DFT results

## CuZn(110) coating on LaInO3(100) (orthorhombic perovskite type)
r2SCAN+rVV10 with HSE06 band edges results
φBn: 1.67 eV

## I4/m Zr5Te4(100) on Fd-3m MgSc2S4(110)
r2SCAN+rVV10 results
remark: this method failed a lab check: work of separation
W_sep: 0.57 J m-2

## Ni3P(110)/cubic C(111) interface
r2SCAN+rVV10 with HSE06 band edges results
remark: this method failed a lab check: a barrier's change between two metals on one substrate
φBn: 4.30 eV
φBp: 1.00 eV

## Pm-3m YB6(110) on P42/nmc HfO2(100)
r2SCAN+rVV10 results
remark: this method failed a lab check: work of separation
W_sep: 1.77 J m-2

## CdSnP2(100)/InGaP2(001) [zincblende (100)] stack, lattice match 4
r2SCAN+rVV10 with dielectric-dependent hybrid r2SCAN band edges results
remark: not checked against measurements
valence band step from InGaP2 to CdSnP2: 0.04 eV
conduction band step from InGaP2 to CdSnP2: -0.57 eV

## Pr2O2Te(102) covered by Mo2N(100)
r2SCAN+rVV10 results
shortest film–substrate distance: 1.94 Å
interface dipole potential step ΔV: 1.69 eV

## Pt(001) on YF3(111) (β-YF3 structure)
r2SCAN+rVV10 with HSE06 band edges results
φBn: 5.06 eV

## TiC(100)/ScVO4(110) interface
r2SCAN+rVV10 with HSE06 band edges results
remark: this method failed a lab check: a barrier's change between two metals on one substrate
φBn: 0.33 eV
φBp: 3.81 eV

## junction between GaAsSb (56.25% Sb) and InP, coherently strained to (110)-oriented InP
HSE06+SOC results
conduction band step from GaAs0.4375Sb0.5625 to InP: -0.201 eV
valence band step from InP to GaAs0.4375Sb0.5625: 0.890 eV
calculated band gap Eg of GaAs0.4375Sb0.5625: 0.695 eV
calculated band gap Eg of InP: 1.384 eV

## AlB2-type YSi2(10-10)/CoAsS(010) interface
r2SCAN+rVV10 with HSE06 band edges results
remark: this method failed a lab check: a barrier's change between two metals on one substrate
φBn: 0.88 eV
φBp: 0.90 eV

## RbCaF3(100) covered by Na2PtO2(010)
r2SCAN+rVV10 results
W_sep: 0.97 J m-2
shortest film–substrate distance: 2.21 Å
interface dipole potential step ΔV: 0.55 eV

## ML WS2 covered by tetragonal BaTiO3(110) (distorted by relaxation)
r2SCAN+rVV10 results
remark: this method missed its lab check
optical dielectric constant of the film along the surface normal: 5.59

## PbS(100)/Ga2Te5(121) stack
r2SCAN+rVV10 with HSE06 band edges results
valence band step from Ga2Te5 to PbS: 0.78 eV

## P-3m1 AgScSe2(10-10) on P21/c GeS2(001)
r2SCAN+rVV10 with HSE06 band edges results
valence band step from GeS2 to AgScSe2: 1.92 eV
conduction band step from GeS2 to AgScSe2: -0.19 eV

## O in place of As at the interface of TiN(001) on In0.5Ga0.5As(001), 1.44×10¹⁴ per cm²
r2SCAN results
remark: an idealized interface; this method failed its lab check on Si and Ge
substitutional impurity energy on the arsenic site in the bulk region of In0.5Ga0.5As, referenced to the principal interface site: 1.63 eV
E(As site, 7th In0.5Ga0.5As atomic layer) − E(main interface site): 1.54 eV
relative energy (substituting for As in atomic layer 3 of In0.5Ga0.5As, vs. main interface site): 0.92 eV
ΔE vs. main interface site (As site, In0.5Ga0.5As atomic layer 1): 0.00 eV

## La(111) coating on LaInO3(100) (orthorhombic perovskite type)
r2SCAN+rVV10 with HSE06 band edges results
remark: the interface didn't stay intact
φBn: 0.84 eV

## F-43m AlAs(110) on F-43m LiZnN(110)
r2SCAN+rVV10 with HSE06 band edges results
valence band step from LiZnN to AlAs: 0.33 eV
conduction band step from LiZnN to AlAs: 0.41 eV

## SrN2O6(100) covered by CuAu3(100)
r2SCAN+rVV10 results
remark: this method failed a lab check: work of separation
W_sep: 0.47 J m-2

## Y2BiO2(001)/SrNb2O6(010) interface
r2SCAN+rVV10 with HSE06 band edges results
remark: this method failed a lab check: a barrier's change between two metals on one substrate
φBn: 0.19 eV
φBp: 4.32 eV

## HfSiO4(101) covered by As(0001)
r2SCAN+rVV10 results
remark: this method failed a lab check: work of separation
W_sep: 0.57 J m-2

## NiGe on H-terminated diamond(111)
r2SCAN results
interfacial energy: 0.53 J m-2

## Ca2Ga2O5(110) covered by BaO2(001)
r2SCAN+rVV10 results
W_sep: 0.74 J m-2
shortest film–substrate distance: 1.95 Å
interface dipole potential step ΔV: -0.93 eV

## MnF2(100) covered by Ba3P14(010)
r2SCAN+rVV10 results
W_sep: 0.60 J m-2
shortest film–substrate distance: 2.52 Å
interface dipole potential step ΔV: -0.79 eV

## InGaSb2(001) [zincblende (100)]/ZnSnSb2(100) stack, lattice match 3
r2SCAN+rVV10 results
remark: not checked against measurements
valence band step from ZnSnSb2 to InGaSb2: -0.06 eV
conduction band step from ZnSnSb2 to InGaSb2: -0.26 eV

## film of crystalline V3W on ZrO2, with 2 interfacial O atoms per nm²
r2SCAN results
remark: a learned potential made the glass
vacuum work function of the separated metal slab: 4.779 eV
ideal work of separation with unrelaxed surfaces: 3.562 J m-2

## Ta2C/H-terminated diamond(111)
r2SCAN with HSE06 band edges results
remark: this method failed its lab check
φBn: 3.20 eV
φBp: 2.10 eV

## I-42m Zr3GeO8(103) on Im-3m Fe(110)
r2SCAN+rVV10 results
remark: an idealized interface; this method failed its lab check
ion-clamped inverse interfacial capacitance Ci⁻¹: -0.7 m²/F
interface contribution to EOT (frozen ions): -0.2 Å

## junction between CdSe and ZnSeTe (68.75% Te), coherently strained to (001)-oriented Zn0.8125Mg0.1875Te
HSE06+SOC results
conduction band step from CdSe to ZnSe0.3125Te0.6875: 0.946 eV
valence band step from ZnSe0.3125Te0.6875 to CdSe: -0.663 eV
calculated band gap Eg of CdSe: 1.360 eV
calculated band gap Eg of ZnSe0.3125Te0.6875: 1.643 eV

## film of largely disordered Ti3Cd on ZrO2, with 7 interfacial O atoms per nm²
r2SCAN results
remark: a learned potential made the glass
vacuum work function of the separated metal slab: 3.894 eV

## AlInAs2(001) [zincblende (100)] covered by PrCd(100)
r2SCAN+rVV10 results
remark: this method failed a lab check: work of separation
W_sep: 2.22 J m-2

## ML MoSi2N4 in contact with Pt(110)
r2SCAN+rVV10 results
work of separation without relaxation: 0.747 J m-2
interfacial spacing: 2.378 Å
WF of the contact: 5.362 eV
change in E_vac after adding the 2D layer: -1.432 eV

## P31c Si3N4(10-10) on Pnma LaAsTe(001)
r2SCAN+rVV10 results
W_sep: 1.94 J m-2
shortest film–substrate distance: 2.37 Å
interface dipole potential step ΔV: 0.12 eV